Computed values

## monoclinic Ba₂P₂Se₆ (P2₁/c)
an optimally tuned hybrid (PBE-based) results
tuned amount of Fock exchange in the short range: 34.8 %
⟨r²⟩ − ⟨r⟩² of the Wannier function used for tuning: 4.29 Å²

## orthorhombic Sr₂CdP₂ (Cmc2₁)
an optimally tuned hybrid (PBE-based) results
tuned amount of Fock exchange in the short range: 22.5 %
⟨r²⟩ − ⟨r⟩² of the Wannier function used for tuning: 3.36 Å²

## orthorhombic HgZn₂Te₂Se (Cmc2₁)
an optimally tuned hybrid (PBE-based) results
tuned amount of Fock exchange in the short range: 32.4 %
⟨r²⟩ − ⟨r⟩² of the Wannier function used for tuning: 3.93 Å²

## hexagonal Sr₃GaN₃ (P6₃/m)
an optimally tuned hybrid (PBE-based) results
tuned amount of Fock exchange in the short range: 15.1 %
⟨r²⟩ − ⟨r⟩² of the Wannier function used for tuning: 2.19 Å²